Relaxed structures from a DFT study of Ru(dmbd) adsorbed on Al/Ru-terminated RuAl(110)

They can include metastable forms and reference structures, such as a clean host or a free molecule. Learned potentials proposed many of the starting structures, and made any amorphous part.

A slab (Al32C6H10Ru33), relaxed in rev-vdW-DF2 with the first 32 atoms held:
81
Lattice="10.3674 0 0 -3.4558 9.7744 0 0 0 25" pbc="T T F"
Ru 0.864 1.222 6
Al 3.456 1.222 6
Ru 6.048 1.222 6
Al 8.639 1.222 6
Al 0 3.665 6
Ru 2.592 3.665 6
Al 5.184 3.665 6
Ru 7.776 3.665 6
Ru -0.864 6.109 6
Al 1.728 6.109 6
Ru 4.32 6.109 6
Al 6.912 6.109 6
Al -1.728 8.553 6
Ru 0.864 8.553 6
Al 3.456 8.553 6
Ru 6.048 8.553 6
Al 0 0 8.116
Ru 2.592 0 8.116
Al 5.184 0 8.116
Ru 7.776 0 8.116
Ru -0.864 2.444 8.116
Al 1.728 2.444 8.116
Ru 4.32 2.444 8.116
Al 6.912 2.444 8.116
Al -1.728 4.887 8.116
Ru 0.864 4.887 8.116
Al 3.456 4.887 8.116
Ru 6.048 4.887 8.116
Ru -2.592 7.331 8.116
Al 0 7.331 8.116
Ru 2.592 7.331 8.116
Al 5.184 7.331 8.116
Al 5.139 3.612 10.131
Al -1.694 8.598 10.141
Ru 0.859 1.235 10.209
Al 3.454 1.222 10.231
Ru 6.053 1.211 10.204
Al 8.639 1.22 10.218
Al -0.01 3.674 10.202
Ru 2.575 3.667 10.206
Ru -0.882 6.125 10.247
Al 1.73 6.11 10.216
Al 6.919 6.119 10.197
Al 3.466 8.55 10.199
Ru 0.88 8.554 10.202
Ru 7.759 3.684 10.272
Ru 4.342 6.106 10.265
Ru 6.067 8.534 10.26
Ru 5.978 4.756 12.248
Al 5.14 0.033 12.345
Al 6.953 2.371 12.35
Ru -0.83 2.463 12.306
Ru 4.342 2.482 12.312
Ru 0.874 4.85 12.307
Al 0.068 7.313 12.32
Ru -2.522 7.441 12.287
Ru 2.603 7.372 12.305
Ru -0.89 9.733 12.313
Ru 4.283 9.745 12.308
Al 10.322 0.057 12.352
Al 1.769 2.411 12.356
Al -1.676 4.887 12.412
Al 3.399 4.907 12.353
Al 5.184 7.335 12.44
Ru 6.891 5.974 14.021
H -1.419 7.764 15.352
H -0.897 4.203 15.585
H -0.146 5.815 15.592
C -2.348 7.239 15.577
H 7.68 3.108 15.794
H 4.724 5.209 15.78
C 5.637 5.806 15.827
C 8.093 5.867 15.92
H 7.201 7.881 15.907
H 5.917 3.188 16.002
C 6.864 5.118 16.051
C -0.931 5.198 16.051
H 5.484 6.838 16.151
C 6.87 3.635 16.315
H -0.682 5.076 17.119
H 6.99 3.449 17.397

A slab (Al32C6H10Ru33), relaxed in rev-vdW-DF2 with the first 32 atoms held:
81
Lattice="10.3674 0 0 -3.4558 9.7744 0 0 0 25" pbc="T T F"
Ru 0.864 1.222 6
Al 3.456 1.222 6
Ru 6.048 1.222 6
Al 8.639 1.222 6
Al 0 3.665 6
Ru 2.592 3.665 6
Al 5.184 3.665 6
Ru 7.776 3.665 6
Ru -0.864 6.109 6
Al 1.728 6.109 6
Ru 4.32 6.109 6
Al 6.912 6.109 6
Al -1.728 8.553 6
Ru 0.864 8.553 6
Al 3.456 8.553 6
Ru 6.048 8.553 6
Al 0 0 8.116
Ru 2.592 0 8.116
Al 5.184 0 8.116
Ru 7.776 0 8.116
Ru -0.864 2.444 8.116
Al 1.728 2.444 8.116
Ru 4.32 2.444 8.116
Al 6.912 2.444 8.116
Al -1.728 4.887 8.116
Ru 0.864 4.887 8.116
Al 3.456 4.887 8.116
Ru 6.048 4.887 8.116
Ru -2.592 7.331 8.116
Al 0 7.331 8.116
Ru 2.592 7.331 8.116
Al 5.184 7.331 8.116
Al 8.594 1.168 10.132
Al 1.762 6.156 10.139
Al 3.446 1.231 10.203
Ru 6.03 1.224 10.207
Al 0.007 3.675 10.196
Ru 2.573 3.682 10.248
Al 5.186 3.667 10.216
Ru 4.336 6.111 10.201
Al 6.922 6.106 10.198
Ru 6.054 8.542 10.204
Al -1.728 8.552 10.218
Ru 0.859 8.566 10.209
Al 3.454 8.553 10.231
Ru 0.846 1.241 10.274
Ru 7.798 3.662 10.265
Ru -0.844 6.09 10.26
Ru 9.44 2.311 12.249
Ru 2.627 0.017 12.307
Ru 7.799 0.038 12.313
Ru 4.335 2.406 12.307
Al 3.528 4.869 12.318
Ru 6.063 4.928 12.305
Ru 0.937 4.998 12.283
Ru 2.567 7.289 12.312
Ru 7.74 7.299 12.307
Al 5.141 7.363 12.345
Al 1.787 2.441 12.415
Al 6.86 2.462 12.354
Al -1.724 4.888 12.44
Al -0.045 7.388 12.351
Al -3.414 9.699 12.352
Al 1.769 9.741 12.356
Ru -0.003 3.531 14.018
H 1.989 5.415 15.331
H 2.659 1.883 15.588
H 3.344 3.524 15.591
C 1.082 4.854 15.562
H 0.91 0.716 15.796
H 8.24 2.694 15.797
C 9.128 3.327 15.834
C 1.214 3.49 15.914
H 0.238 5.464 15.888
H 9.515 0.725 16.028
C 2.583 2.877 16.049
C 0.016 2.692 16.054
H -1.432 4.354 16.152
C 0.087 1.212 16.326
H 2.834 2.77 17.119
H 0.23 1.037 17.407

A slab (Al32C6H10Ru33), relaxed in rev-vdW-DF2 with the first 32 atoms held:
81
Lattice="10.3674 0 0 -3.4558 9.7744 0 0 0 25" pbc="T T F"
Ru 0.864 1.222 6
Al 3.456 1.222 6
Ru 6.048 1.222 6
Al 8.639 1.222 6
Al 0 3.665 6
Ru 2.592 3.665 6
Al 5.184 3.665 6
Ru 7.776 3.665 6
Ru -0.864 6.109 6
Al 1.728 6.109 6
Ru 4.32 6.109 6
Al 6.912 6.109 6
Al -1.728 8.553 6
Ru 0.864 8.553 6
Al 3.456 8.553 6
Ru 6.048 8.553 6
Al 0 0 8.116
Ru 2.592 0 8.116
Al 5.184 0 8.116
Ru 7.776 0 8.116
Ru -0.864 2.444 8.116
Al 1.728 2.444 8.116
Ru 4.32 2.444 8.116
Al 6.912 2.444 8.116
Al -1.728 4.887 8.116
Ru 0.864 4.887 8.116
Al 3.456 4.887 8.116
Ru 6.048 4.887 8.116
Ru -2.592 7.331 8.116
Al 0 7.331 8.116
Ru 2.592 7.331 8.116
Al 5.184 7.331 8.116
Ru 0.869 1.218 10.219
Al 8.644 1.209 10.215
Ru 6.051 1.251 10.185
Al 0.012 3.662 10.207
Ru 2.612 3.654 10.211
Al 5.196 3.687 10.197
Ru 7.785 3.661 10.201
Ru -0.89 6.101 10.19
Al 1.705 6.092 10.191
Ru 4.309 6.117 10.219
Al 6.896 6.094 10.202
Ru 6.057 8.537 10.217
Al -1.714 8.568 10.249
Al 3.459 8.577 10.216
Al 3.444 1.198 10.25
Ru 0.859 8.553 10.26
Al 0.029 0.01 12.314
Ru 7.812 0.017 12.329
Al 5.255 0.198 12.292
Al 1.738 2.408 12.332
Ru -0.864 2.451 12.298
Al 6.928 2.466 12.325
Ru 4.311 2.56 12.282
Ru 0.873 4.849 12.297
Ru 6.04 4.892 12.314
Al 8.633 4.872 12.323
Al 3.432 4.953 12.348
Al -0.142 7.206 12.319
Ru 7.671 7.306 12.297
Ru 2.487 7.367 12.328
Al 5.1 7.34 12.355
Ru -0.786 9.721 12.473
Ru 1.226 8.393 14.095
H 1.983 0.091 14.362
H -2.302 7.648 14.58
C -0.47 9.605 14.83
H 3.419 0.711 15.312
H -1.428 6.358 15.458
C -1.67 7.427 15.472
C -0.459 8.315 15.491
H 0.53 5.766 16.054
C 1.856 8.832 16.137
H 5.185 0.138 16.23
C 0.752 7.93 16.175
H -2.301 7.626 16.357
H 2.827 8.458 16.472
C 0.913 6.541 16.733
H 1.971 6.328 16.931
H 0.365 6.45 17.687

A slab (Al32C6H10Ru33), relaxed in rev-vdW-DF2 with the first 32 atoms held:
81
Lattice="10.3674 0 0 -3.4558 9.7744 0 0 0 25" pbc="T T F"
Ru 0.864 1.222 6
Al 3.456 1.222 6
Ru 6.048 1.222 6
Al 8.639 1.222 6
Al 0 3.665 6
Ru 2.592 3.665 6
Al 5.184 3.665 6
Ru 7.776 3.665 6
Ru -0.864 6.109 6
Al 1.728 6.109 6
Ru 4.32 6.109 6
Al 6.912 6.109 6
Al -1.728 8.553 6
Ru 0.864 8.553 6
Al 3.456 8.553 6
Ru 6.048 8.553 6
Al 0 0 8.116
Ru 2.592 0 8.116
Al 5.184 0 8.116
Ru 7.776 0 8.116
Ru -0.864 2.444 8.116
Al 1.728 2.444 8.116
Ru 4.32 2.444 8.116
Al 6.912 2.444 8.116
Al -1.728 4.887 8.116
Ru 0.864 4.887 8.116
Al 3.456 4.887 8.116
Ru 6.048 4.887 8.116
Ru -2.592 7.331 8.116
Al 0 7.331 8.116
Ru 2.592 7.331 8.116
Al 5.184 7.331 8.116
Al 8.685 1.275 10.132
Al 1.694 6.063 10.141
Ru 0.881 1.22 10.206
Al 3.466 1.213 10.202
Al 0.002 3.665 10.231
Ru 2.597 3.652 10.209
Al 5.184 3.667 10.218
Ru 7.77 3.676 10.204
Ru -0.88 6.108 10.202
Al 6.901 6.112 10.199
Ru 0.883 8.537 10.247
Al 3.448 8.543 10.197
Al -1.73 8.552 10.216
Ru 6.065 1.202 10.273
Ru 4.3 6.128 10.26
Ru 6.025 8.556 10.265
Ru 7.843 0.131 12.248
Ru 2.581 0.037 12.307
Ru 4.286 2.424 12.307
Ru 9.481 2.405 12.312
Al -1.684 4.854 12.345
Ru 0.891 4.928 12.313
Ru 6.085 4.917 12.307
Ru 2.522 7.22 12.286
Al -0.069 7.349 12.32
Ru 7.764 7.289 12.305
Al 5.131 0 12.414
Al 1.688 2.476 12.356
Al 6.871 2.517 12.35
Al 3.501 4.83 12.352
Al 5.184 7.327 12.441
Al -3.4 9.755 12.353
Ru 3.474 8.686 14.021
H 1.442 6.866 15.351
H 4.33 0.643 15.592
C 2.365 7.402 15.575
H 0.144 8.796 15.601
H 6.107 1.761 15.801
C 4.729 8.864 15.826
H 5.635 9.472 15.78
H 3.192 6.77 15.902
C 2.274 8.772 15.922
H 7.871 1.704 16.009
H 4.895 7.833 16.147
C 0.923 9.423 16.058
C 3.494 9.536 16.054
C 6.924 1.243 16.321
H 0.676 9.541 17.127
H 6.801 1.425 17.403

A slab (Al32C6H10Ru33), relaxed in rev-vdW-DF2 with the first 32 atoms held:
81
Lattice="10.3674 0 0 -3.4558 9.7744 0 0 0 25" pbc="T T F"
Ru 0.864 1.222 6
Al 3.456 1.222 6
Ru 6.048 1.222 6
Al 8.639 1.222 6
Al 0 3.665 6
Ru 2.592 3.665 6
Al 5.184 3.665 6
Ru 7.776 3.665 6
Ru -0.864 6.109 6
Al 1.728 6.109 6
Ru 4.32 6.109 6
Al 6.912 6.109 6
Al -1.728 8.553 6
Ru 0.864 8.553 6
Al 3.456 8.553 6
Ru 6.048 8.553 6
Al 0 0 8.116
Ru 2.592 0 8.116
Al 5.184 0 8.116
Ru 7.776 0 8.116
Ru -0.864 2.444 8.116
Al 1.728 2.444 8.116
Ru 4.32 2.444 8.116
Al 6.912 2.444 8.116
Al -1.728 4.887 8.116
Ru 0.864 4.887 8.116
Al 3.456 4.887 8.116
Ru 6.048 4.887 8.116
Ru -2.592 7.331 8.116
Al 0 7.331 8.116
Ru 2.592 7.331 8.116
Al 5.184 7.331 8.116
Al 8.682 1.275 10.132
Al 1.693 6.065 10.143
Ru 0.88 1.221 10.206
Al 3.464 1.214 10.2
Al 0.002 3.667 10.231
Ru 2.596 3.653 10.209
Al 5.184 3.668 10.218
Ru 7.77 3.676 10.205
Ru -0.881 6.108 10.202
Al 6.9 6.112 10.2
Ru 0.881 8.538 10.244
Al 3.447 8.544 10.198
Al -1.731 8.552 10.216
Ru 6.062 1.204 10.269
Ru 4.298 6.128 10.26
Ru 6.024 8.557 10.266
Ru 2.589 0.038 12.307
Ru 7.852 0.127 12.251
Ru 4.287 2.42 12.306
Ru 9.483 2.404 12.311
Al 6.871 2.51 12.349
Al -1.683 4.853 12.347
Ru 0.892 4.928 12.313
Ru 6.087 4.91 12.309
Ru 2.526 7.22 12.29
Al -0.064 7.35 12.32
Ru 7.769 7.288 12.305
Al 1.688 2.476 12.355
Al 3.503 4.827 12.352
Al 5.191 7.318 12.439
Al -3.392 9.754 12.352
Al 1.685 9.769 12.406
Ru 3.503 8.674 14.026
H 1.325 7.052 15.367
H 4.54 0.866 15.602
C 2.294 7.501 15.587
H 0.21 9.093 15.613
H 6.403 1.817 15.817
C 4.781 8.744 15.815
H 5.738 9.268 15.761
H 3.059 6.796 15.916
C 2.329 8.875 15.931
H 8.159 1.604 15.988
H 4.857 7.703 16.136
C 3.613 9.525 16.056
C 1.044 9.647 16.068
C 7.181 1.229 16.32
H 4.266 0.013 17.138
H 7.097 1.421 17.405
